[r2SCAN+U] VSF3 (P21/c): rms displacement along one axis at 298 K (V) = 0.103 Å, rms displacement along one axis at 298 K (S) = 0.120 Å, rms displacement along one axis at 298 K (F) = 0.141 Å
[r²SCAN] monoclinic Cs2H6TeO6Cl2 (P2_1/c): rms displacement along one axis at 298 K (Cs) = 0.168 Å, rms displacement along one axis at 298 K (H) = 0.200 Å, rms displacement along one axis at 298 K (Te) = 0.128 Å, rms displacement along one axis at 298 K (Cl) = 0.163 Å, rms displacement along one axis at 298 K (O) = 0.163 Å
[r²SCAN] rhombohedral NaInSe2 (R-3m): rms displacement along one axis at 298 K (Na) = 0.144 Å, rms displacement along one axis at 298 K (In) = 0.105 Å, rms displacement along one axis at 298 K (Se) = 0.101 Å
[r²SCAN] monoclinic AlRuO4 (P2_1/c): rms displacement along one axis at 298 K (Al) = 0.061 Å, rms displacement along one axis at 298 K (Ru) = 0.047 Å, rms displacement along one axis at 298 K (O) = 0.065 Å
[r²SCAN] monoclinic MgP4 (P2_1/c): rms displacement along one axis at 298 K (Mg) = 0.110 Å, rms displacement along one axis at 298 K (P) = 0.084 Å
[r2SCAN+rVV10] antiperovskite Sr3SbN: rms displacement along one axis at 298 K (Sr) = 0.113 Å, rms displacement along one axis at 298 K (Sb) = 0.098 Å, rms displacement along one axis at 298 K (N) = 0.086 Å
[r²SCAN] tetragonal YCoC (P4_2/mmc): rms displacement along one axis at 298 K (Y) = 0.071 Å, rms displacement along one axis at 298 K (Co) = 0.077 Å, rms displacement along one axis at 298 K (C) = 0.073 Å
[r²SCAN] monoclinic BaLa2RuO7 (P2_1/c): rms displacement along one axis at 298 K (Ba) = 0.090 Å, rms displacement along one axis at 298 K (La) = 0.075 Å, rms displacement along one axis at 298 K (Ru) = 0.065 Å, rms displacement along one axis at 298 K (O) = 0.096 Å